First-principles data

When CaSr2As2 (P-3m1) is calculated with LDA, the average electron effective mass is 0.39 mₑ.
We ran r2SCAN-L on Rb2NaLiS2 (P-4m2) and found that its average electron effective mass is 0.33 mₑ.
We ran r2SCAN on Mn₂SrF₆ (#162) and found that its average electron effective mass is 0.54 mₑ.
We ran PBEsol on Zn₄MgSe₃Te₂ (#8) and found that its average electron effective mass is 0.10 mₑ.
We ran HISS on GaCd₂AgTe₄ (#31) and found that its average electron effective mass is 0.12 mₑ.
We ran PBEsol on ZnAlGaSe2STe (P1) and found that its average electron effective mass is 0.18 mₑ.
We ran PBEsol on GaScCO (#166) and found that its average electron effective mass is 0.71 mₑ.
When ZrAuGa (F-43m) is calculated with r2SCAN, the average electron effective mass is 0.45 mₑ.
When CaK₂Br₄ (#12) is calculated with PBEsol, the average electron effective mass is 0.35 mₑ.
When MoK₃O₃F₃ (#146) is calculated with LDA, the average electron effective mass is 2.77 mₑ.
When HfSnO₃ (#11) is calculated with r2SCAN (remark: doubtful), the average electron effective mass is 1.05 mₑ.
We ran HSE06 on Sn₅S₂Se₂Te (#160) and found that its average electron effective mass is 0.17 mₑ.
We ran SG4 on Be₂ZnMgSe₄ (#82) and found that its average electron effective mass is 0.38 mₑ.
When Bi₃SbSe₆ (#6) is calculated with SCAN+rVV10, the average electron effective mass is 0.13 mₑ.
We ran r2SCAN on Ga₄P₂AsSb (#25) and found that its average electron effective mass is 0.10 mₑ.
We ran rVV10 on Al₂Cl₂IBr₃ (#1) and found that its average electron effective mass is 0.87 mₑ.
When AuSr₂P (#225) is calculated with WC, the average electron effective mass is 0.14 mₑ.
We ran HSE06 on Cu2ZnSiSe2Te2 (C2) and found that its average electron effective mass is 0.13 mₑ.
When TiGeO₄ (#119) ((001) in-plane biaxial strain of +1.2%) is calculated with r2SCAN (remark: doubtful), the average electron effective mass is 1.11 mₑ.
When Sn₂Pb₃MgS₆ (#156) is calculated with HSE06, the average electron effective mass is 0.26 mₑ.
When SrBa₃Ge₂Te₈ (#6) is calculated with LDA, the average electron effective mass is 0.49 mₑ.
We ran PBEsol on Al₂SrGe₂O₈ (#147) and found that its average electron effective mass is 0.44 mₑ.
We ran r2SCAN on TlRb₂NaCl₆ (#148) and found that its average electron effective mass is 0.61 mₑ.
We ran HSE12s on Cu2CdSiS4 (Pc) and found that its average electron effective mass is 0.24 mₑ.